Calculated properties

## amorphous SiO2 with 4.1 OH per nm², (2,4-dimethylpentadienyl)(ethylcyclopentadienyl)ruthenium adsorbed, 1.45 nm² cell
transition-state theory on rev-vdW-DF2//r2SCAN+rVV10 results
remark: not checked against measurements; one patch of a glass that a learned potential made; the slab has a lower form
activation energy of non-dissociative desorption at 250 °C (Arrhenius): 0.99 eV
lg(k$_{des}$/s⁻¹), molecular desorption, T = 150 °C: 6.4
lg(k$_{des}$/s⁻¹), molecular desorption, T = 250 °C: 8.6
lg(k$_{des}$/s⁻¹), molecular desorption, T = 350 °C: 10.2
lg(k$_{des}$/s⁻¹), molecular desorption, T = 450 °C: 11.2

## W (110), bare, tetrakis(dimethylamido)hafnium adsorbed on a full inhibitor layer of (diethylamino)trimethylsilane (bound by SiMe3(NEt2) → SiC7H18N* + ½ H2; 2.0 per nm²), less one molecule per cell,, cell footprint 1.48 nm²
transition-state theory on r2SCAN+rVV10 results
remark: not checked against measurements; with estimated vibrations
activation energy of non-dissociative desorption at 250 °C (Arrhenius): 1.89 eV
log10 of the prefactor of molecular desorption in s⁻¹ at 250 °C: 23.7
lg(k$_{des}$/s⁻¹), molecular desorption, T = 150 °C: 1.1
lg(k$_{des}$/s⁻¹), molecular desorption, T = 250 °C: 5.5
lg(k$_{des}$/s⁻¹), molecular desorption, T = 350 °C: 8.4

## bare Mo(110), bis(tert-butylimido)bis(dimethylamido)molybdenum adsorbed on a full inhibitor layer of acetylacetone (enol) (bound by Hacac → C5H7O2* + ½ H2; 3.3 per nm²), less one molecule per cell,, 1.54 nm² cell
transition-state theory on r2SCAN+rVV10 results
remark: not checked against measurements; with estimated vibrations
activation energy of non-dissociative desorption at 250 °C (Arrhenius): 0.85 eV
log10 of the prefactor of molecular desorption in s⁻¹ at 250 °C: 19.7
lg(k$_{des}$/s⁻¹), molecular desorption, T = 150 °C: 9.6
lg(k$_{des}$/s⁻¹), molecular desorption, T = 250 °C: 11.5
lg(k$_{des}$/s⁻¹), molecular desorption, T = 350 °C: 12.8

## hydroxylated m-ZrO$_{2}$($\bar{1}$11) slab carrying 4.5 bridging OH per nm², tricarbonyl(trimethylenemethane)ruthenium adsorbed on a full inhibitor layer of acetic acid (bound by AcOH + OH* → C2H3O2* + H2O; 4.5 per nm²), less one molecule per cell,, cell footprint 1.33 nm²
transition-state theory on optB88-vdW//r2SCAN+rVV10 results
remark: not checked against measurements; with estimated vibrations
activation energy of non-dissociative desorption at 250 °C (Arrhenius): 0.93 eV
lg(k$_{des}$/s⁻¹), molecular desorption, T = 150 °C: 6.5
lg(k$_{des}$/s⁻¹), molecular desorption, T = 250 °C: 8.6
lg(k$_{des}$/s⁻¹), molecular desorption, T = 350 °C: 10.0

## amorphous TiO2 with 4.1 OH per nm², MoO2Cl2 adsorbed on a full inhibitor layer of ethanol (bound by EtOH + OH* → C2H5O* + H2O; 4.1 per nm²), less one molecule per cell,, 1.46 nm² cell
transition-state theory on HSE06-D3(BJ)//r2SCAN+rVV10 results
remark: not checked against measurements; one patch of a glass that a learned potential made; with estimated vibrations
activation energy of non-dissociative desorption at 400 °C (Arrhenius): 1.50 eV
lg(k$_{des}$/s⁻¹), molecular desorption, T = 250 °C: 3.4
lg(k$_{des}$/s⁻¹), molecular desorption, T = 400 °C: 6.7
lg(k$_{des}$/s⁻¹), molecular desorption, T = 550 °C: 8.7

## a-Si$_{3}$N$_{4}$ surface bearing 4.3 NH$_{2}$ groups and 4.3 NH groups per nm², tetrakis(dimethylamido)hafnium adsorbed on a full inhibitor layer of pivalic acid (bound by tBuCOOH + NH2* → C5H9O2* + NH3; 3.4 per nm²), less one molecule per cell,, cell footprint 1.16 nm²
transition-state theory on HSE06-D3(BJ)//r2SCAN+rVV10 results
remark: not checked against measurements; one patch of a glass that a learned potential made; the slab has a lower form; with estimated vibrations
activation energy of non-dissociative desorption at 250 °C (Arrhenius): 0.72 eV
lg(k$_{des}$/s⁻¹), molecular desorption, T = 150 °C: 10.5
lg(k$_{des}$/s⁻¹), molecular desorption, T = 250 °C: 12.2

## a-Al$_{2}$O$_{3}$ (7.2 OH/nm²), MoO2Cl2 adsorbed on a full inhibitor layer of benzotriazole (bound by benzotriazole + OH* → C6H4N3* + H2O; 3.6 per nm²), less one molecule per cell,, cell footprint 1.11 nm²
transition-state theory on optB88-vdW//r2SCAN+rVV10 results
remark: not checked against measurements; one patch of a glass that a learned potential made; the slab has a lower form; with estimated vibrations
activation energy of non-dissociative desorption at 400 °C (Arrhenius): 1.31 eV
lg(k$_{des}$/s⁻¹), molecular desorption, T = 250 °C: 5.7
lg(k$_{des}$/s⁻¹), molecular desorption, T = 400 °C: 8.5
lg(k$_{des}$/s⁻¹), molecular desorption, T = 550 °C: 10.3

## a-HfO$_{2}$ (6.7 OH/nm²), tetrakis(dimethylamido)hafnium adsorbed on a full inhibitor layer of trimethoxy(phenyl)silane (bound by SiPh(OMe)3 + H* → SiC8H11O2* + CH4O; 2.5 per nm²), less one molecule per cell,, cell footprint 1.19 nm²
transition-state theory on rev-vdW-DF2//r2SCAN+rVV10 results
remark: not checked against measurements; one patch of a glass that a learned potential made; the reference layer relaxed to a lower form; with estimated vibrations
activation energy of non-dissociative desorption at 250 °C (Arrhenius): 0.71 eV
lg(k$_{des}$/s⁻¹), molecular desorption, T = 150 °C: 10.7
lg(k$_{des}$/s⁻¹), molecular desorption, T = 250 °C: 12.3

## Cu$_{2}$O(100) with 5.6 bridging OH/nm² (model of native copper oxide), acetic acid adsorbed, cell footprint 1.43 nm²
transition-state theory on optB88-vdW//r2SCAN+rVV10 results
remark: not checked against measurements
activation energy of non-dissociative desorption at 250 °C (Arrhenius): 0.80 eV
lg(k$_{des}$/s⁻¹), molecular desorption, T = 150 °C: 7.7
lg(k$_{des}$/s⁻¹), molecular desorption, T = 250 °C: 9.6
lg(k$_{des}$/s⁻¹), molecular desorption, T = 350 °C: 10.8
lg(k$_{des}$/s⁻¹), molecular desorption, T = 450 °C: 11.7

## Ru (0001), bare, (2,4-dimethylpentadienyl)(ethylcyclopentadienyl)ruthenium adsorbed on a full inhibitor layer of acetylacetone (enol) (bound by Hacac → C5H7O2* + ½ H2; 2.5 per nm²), less one molecule per cell,, cell footprint 1.57 nm²
transition-state theory on rev-vdW-DF2//r2SCAN+rVV10 results
remark: not checked against measurements; with estimated vibrations
activation energy of non-dissociative desorption at 250 °C (Arrhenius): 0.77 eV
lg(k$_{des}$/s⁻¹), molecular desorption, T = 150 °C: 9.7
lg(k$_{des}$/s⁻¹), molecular desorption, T = 250 °C: 11.5
lg(k$_{des}$/s⁻¹), molecular desorption, T = 350 °C: 12.7

## a-Ta$_{2}$O$_{5}$ (4.7 OH/nm²), tetrakis(dimethylamido)hafnium adsorbed on a full inhibitor layer of butylphosphonic acid (bound by BuPO3H2 + OH* → PC4H10O3* + H2O; 4.7 per nm²), less one molecule per cell,, cell footprint 1.27 nm²
transition-state theory on r2SCAN+rVV10 results
remark: not checked against measurements; one patch of a glass that a learned potential made; the reference layer relaxed to a lower form; the slab has a lower form; with estimated vibrations
activation energy of non-dissociative desorption at 250 °C (Arrhenius): 0.79 eV
log10 of the prefactor of molecular desorption in s⁻¹ at 250 °C: 19.1
lg(k$_{des}$/s⁻¹), molecular desorption, T = 150 °C: 9.7
lg(k$_{des}$/s⁻¹), molecular desorption, T = 250 °C: 11.5
lg(k$_{des}$/s⁻¹), molecular desorption, T = 350 °C: 12.7

## bare CoSi$_{2}$(111) slab with a Si-Co-Si top trilayer, tetrakis(dimethylamido)hafnium adsorbed, cell footprint 1.10 nm²
transition-state theory on r2SCAN+rVV10 results
remark: not checked against measurements
activation energy of non-dissociative desorption at 250 °C (Arrhenius): 3.69 eV
log10 of the prefactor of molecular desorption in s⁻¹ at 250 °C: 24.9
lg(k$_{des}$/s⁻¹), molecular desorption, T = 150 °C: -19.0
lg(k$_{des}$/s⁻¹), molecular desorption, T = 250 °C: -10.6
lg(k$_{des}$/s⁻¹), molecular desorption, T = 350 °C: -4.9
lg(k$_{des}$/s⁻¹), molecular desorption, T = 450 °C: -0.9

## Co (0001), bare, tetrakis(dimethylamido)titanium adsorbed, cell footprint 0.84 nm²
transition-state theory on optB88-vdW//r2SCAN+rVV10 results
remark: not checked against measurements; crowded by its periodic images
activation energy of non-dissociative desorption at 250 °C (Arrhenius): 1.85 eV
lg(k$_{des}$/s⁻¹), molecular desorption, T = 150 °C: 0.5
lg(k$_{des}$/s⁻¹), molecular desorption, T = 250 °C: 4.7
lg(k$_{des}$/s⁻¹), molecular desorption, T = 350 °C: 7.5
lg(k$_{des}$/s⁻¹), molecular desorption, T = 450 °C: 9.6

## Cu (111), bare, MoO2Cl2 adsorbed, cell footprint 0.88 nm²
transition-state theory on rev-vdW-DF2//r2SCAN+rVV10 results
remark: this method missed its lab check on desorption
activation energy of non-dissociative desorption at 250 °C (Arrhenius): 0.78 eV
lg(k$_{des}$/s⁻¹), molecular desorption, T = 150 °C: 7.4
lg(k$_{des}$/s⁻¹), molecular desorption, T = 250 °C: 9.2
lg(k$_{des}$/s⁻¹), molecular desorption, T = 350 °C: 10.4
lg(k$_{des}$/s⁻¹), molecular desorption, T = 450 °C: 11.2

## clean (100) surface of TiN, butylsilane adsorbed, cell footprint 1.16 nm²
transition-state theory on r2SCAN+rVV10 results
remark: not checked against measurements
activation energy of non-dissociative desorption at 250 °C (Arrhenius): 1.20 eV
log10 of the prefactor of molecular desorption in s⁻¹ at 250 °C: 19.5
lg(k$_{des}$/s⁻¹), molecular desorption, T = 150 °C: 5.2
lg(k$_{des}$/s⁻¹), molecular desorption, T = 250 °C: 7.9
lg(k$_{des}$/s⁻¹), molecular desorption, T = 350 °C: 9.8
lg(k$_{des}$/s⁻¹), molecular desorption, T = 450 °C: 11.1

## disordered RuO$_{2}$ adlayer on Ru(0001) with surface OH coverage of 3.8 per nm² (model of native RuOx on Ru), HfCl4 adsorbed on a full inhibitor layer of acetic acid (bound by AcOH + OH* → C2H3O2* + H2O; 3.8 per nm²), less one molecule per cell,, cell footprint 1.57 nm²
transition-state theory on optB88-vdW//r2SCAN+rVV10 results
remark: not checked against measurements; a better pose may have been missed; its electronic state is in doubt; one patch of a glass that a learned potential made; the reference layer relaxed to a lower form; with estimated vibrations
activation energy of non-dissociative desorption at 250 °C (Arrhenius): 1.61 eV
lg(k$_{des}$/s⁻¹), molecular desorption, T = 150 °C: -0.5
lg(k$_{des}$/s⁻¹), molecular desorption, T = 250 °C: 3.2
lg(k$_{des}$/s⁻¹), molecular desorption, T = 350 °C: 5.7